| Formula | Symmetry | Case | Theory | Remark | Result |
|---|---|---|---|---|---|
| S-doped Σ3 (112)[1-10] symmetric tilt grain boundary of fcc Ir | - | solute coverage 1.38 atoms/nm² | RPBE | the same calculation in r2SCAN missed its lab check | segregation energy at the most stable site, relative to the most stable site in bulk Ir (negative = bound) -1.05 eV |
| gaseous FeCl(CO) | - | name: carbonylchloroiron | ωB97M-V without VV10//ωB97X-D3(BJ) | not checked against measurements | mean static electronic polarisability 9.75 Å3 |
| clean anatase TiO2(101) | - | etch step *OH + *OH → *O + H2O(g) (H2O forming from OH and a neighbouring OH; once the site has reacted with 2 HCl), 1.16 nm² slab cell | RPBE//r2SCAN+rVV10 | not checked against measurements; the initial surface may have a lower form | barrier height 0.81 eV |
| gas-phase reaction Ti(NEt2)4 + HF → TiF(NEt2)3 + HNEt2 | - | - | r2SCAN-D4//PBE0-D3(BJ) | not checked against measurements; the reactants first form a complex; the barrier from the reactants' complex may be much higher | one-step barrier height in enthalpy at 298 K with respect to the free reactants -55.3 kJ mol⁻¹ |
| antipolar orthorhombic (Pbca) HfO2 with Ti on 25% of the cation sites | - | stress-free, one quasi-random Hf24Ti8O64 cell | GGA-PBEsol | not checked against measurements | shortest cell edge in the pseudocubic setting 4.914 angstrom; intermediate-length cell edge in the pseudocubic setting 4.985 angstrom; largest of the three pseudocubic cell lengths 5.154 angstrom |
| Mg/Zr co-substituted wurtzite GaN with cation-site fractions of 16.7% Mg and 16.7% Zr | - | (0001) film, in-plane biaxial strain 0%, a single quasi-random Ga32Mg8Zr8N48 configuration | r2SCAN+rVV10 | not checked against measurements | open-circuit longitudinal sound velocity along the c axis 7.09 km/s |
| wurtzite CoO(0001) with 5.7 bridging OH per nm² (a model of native cobalt oxide) | - | reaction [C2H3O2]* + MoCl5 → Cl* + [C2H3O2]MoCl4* at a full inhibitor layer of acetic acid (bound by AcOH + OH* → C2H3O2* + H2O; 5.7 per nm²), less one molecule per cell,, 1.40 nm² periodic slab, gas held at 10 Pa | transition-state theory on r2SCAN+rVV10 | not checked against measurements; from a constrained structure, not a true saddle; its electronic state is in doubt; other bonds change too; the product can fall back, so it assumes a further step that takes 1 s; with estimated vibrations | log10 of the net turnover frequency in s⁻¹ at 250 °C, neglecting competing reactions -2.4; log10 of the net turnover frequency in s⁻¹ at 400 °C, neglecting competing reactions -4.6; log10 of the net turnover frequency in s⁻¹ at 550 °C, neglecting competing reactions -6.2 |
| the gas-phase dissociative electron attachment e⁻ + Si2H5 → SiH3SiH + H⁻ | - | - | PBE0-D3(BJ)//ωB97X-D3(BJ) | not checked against measurements | thermochemical threshold at 0 K 2.52 eV |
| tetragonal (P42/nmc) Hf0.5Zr0.5O2:La with La at a cation-site fraction of 6.25% and compensating V_O at an O-site fraction of 1.56% | - | fully relaxed Hf15Zr15La2O63 supercell, one special quasi-random structure | HSE | the same calculation in r2SCAN+rVV10 missed its lab check; the tetragonal cell is distorted, and is tetragonal only on average | mean static k value at fixed strain 45.2; minimum principal static dielectric constant (clamped, constant strain) 21.4; ε2^S (static, ε1^S ≤ ε2^S ≤ ε3^S, principal values) 40.5; largest eigenvalue of the static dielectric tensor at fixed strain 73.7 |
| Al1 Mo3(111) surface | Pm-3n, cubic | outer planes as cut: Mo3/Al/Mo3/Al at depths of 0.0/0.7/1.4/2.1 Å | r2SCAN+rVV10//rev-vdW-DF2 | not checked against measurements | γ_surf (at mid-range chemical potentials) 3.80 J/m2 |
| cleavage of the Ru(CO)4–PF3 bond in gas-phase Ru(CO)4(PF3) | - | - | B2GP-PLYP-D3(BJ)//ωB97X-D3(BJ) | not checked against measurements | ΔE_diss(0 K) 1.58 eV |
| gas-phase fragmentation of NClBr⁺ to Br⁺ and neutral NCl | - | - | ωB97M-V//ωB97X-D3(BJ) | not checked against measurements | ΔE of dissociation at 0 K 3.28 eV |
| a-In-Ga-O (cation ratio In:Ga = 1:1) | - | O atom (bonded to 2 In and 1 Ga; 3.06 Å from the defect) at interstitial H (charge -1; as a hydroxyl; nearest metals Ga at 2.4 Å, In at 2.6 Å, In at 2.7 Å, Ga at 2.8 Å and Ga at 2.9 Å) | r²SCAN | such values missed their lab check; a learned potential made the glass; the structure isn't a minimum in HSE06; metals trap two of the electrons, and in HSE06 such forms are almost never as stable as charge +1; includes a lasting rearrangement of the glass | C_Q (e²qQ/h) of ¹⁷O 5.07 MHz; asymmetry ηQ of the quadrupole coupling tensor 0.31 |
| monoclinic HfO2 | P21/c | Sr on Hf's site next to interstitial H, net spin 1 μB at charge 0 and 0 μB at charge -1 | HSE | one charge is never the lowest (negative U); the host also self-traps holes; such energies were too low in their lab check | E_opt (vertical), hole photoionization to the valence band from charge 0 2.58 eV |
| HN(CH3)2(ads) on Al-terminated CuAl2(001), θ phase | - | - | r2SCAN+rVV10//rev-vdW-DF2 | the same calculation in rev-vdW-DF2 missed its lab check on binding energies | harmonic free energy of adsorption at 10 Pa and 200 °C -0.02 eV; harmonic free energy of adsorption at 10 Pa and 300 °C 0.23 eV; harmonic free energy of adsorption at 10 Pa and 400 °C 0.48 eV |
| isolated system of one neutral beryllium atom and one neutral antimony atom | - | lowest state found, referenced to the free atoms | scalar-relativistic MP2 | not checked against measurements | interatomic potential energy U(r) at r = 0.4 Å 832.7 eV; interatomic potential energy U(r) at r = 0.45 Å 619.4 eV; interatomic potential energy U(r) at r = 0.5 Å 472.5 eV; interatomic potential energy U(r) at r = 0.6 Å 280.7 eV; interatomic potential energy U(r) at r = 0.7 Å 168.6 eV; interatomic potential energy U(r) at r = 0.8 Å 104.1 eV |